Computed values

| compound | symmetry | system | functional | remark | result |
|---|---|---|---|---|---|
| Si3N4 | - | primary N recoil, β-Si3N4 structure, PKA off the threefold axes with 3 Si neighbors, 182-atom supercell, 0 K, recoil direction ~3° from [11-20] and 60° from the direction to a bonded neighbor, impact parameter 1.4 Å with the N atom 2.5 Å ahead | r2SCAN molecular dynamics | not checked against measurements | stored energy E_stored of the relaxed displacement damage from a primary knock-on atom of 24.8 eV 10.14 eV |
| cubic MgO | Fm-3m, No. 225 | primary O recoil, struck atom bonded to 6 Mg, 184 atoms per cell, 0 K, momentum transfer along [0.59 -0.85 -1], 46° off the direction to a bonded atom, Mg lying 3.5 Å downrange at a lateral offset of 0.8 Å | r2SCAN molecular dynamics | not checked against measurements | stored energy E_stored of the relaxed displacement damage from a primary knock-on atom of 35.7 eV 10.05 eV |
| HfO2 | - | primary O recoil, monoclinic baddeleyite structure, axes a < b < c, β = 99°, bonded to 4 Hf, 192-atom cell at 0 K, kicked along [1 0.07 0.37], 61° from pointing at a bonded neighbour, on a line that passes 0.9 Å from the O atom 2.8 Å ahead, one trajectory after a recoil of 27.1 eV | r2SCAN | not checked against measurements | stored energy of the relaxed damage 5.12 eV |
| cubic SiGe | F-43m, No. 216 | primary Ge recoil, E_PKA = 22.6 eV, one run, T = 0 K, 144 atoms, CN = 4 (Si), initial velocity along [-0.2 -1 -0.57], 29° off the PKA→bonded neighbor vector, impact parameter b = 1.2 Å to Si 2.1 Å ahead | r2SCAN | not checked against measurements | stored energy of the relaxed damage 7.02 eV |
| Al2O3 | - | recoiling O atom, corundum structure, bonded to 4 Al, 190-atom cell at 0 K, kicked along [0.96 -1 0.04 0.74], 29° from pointing at a bonded neighbour, on a line that passes 0.8 Å from the O atom 2.6 Å ahead, one trajectory after a recoil of 46.9 eV | r2SCAN | not checked against measurements | stored energy of the relaxed damage 11.25 eV |
| cubic GaAs | F-43m, No. 216 | primary As recoil, PKA bonded to 4 Ga, 144-atom supercell, T = 0 K, recoil about 3° off [111] and 68° from the direction to a bonded neighbor, impact parameter 2.1 Å with the Ga atom 4.2 Å ahead, single trajectory at a PKA energy of 11.9 eV | r2SCAN | not checked against measurements | stored energy of the relaxed damage 6.80 eV |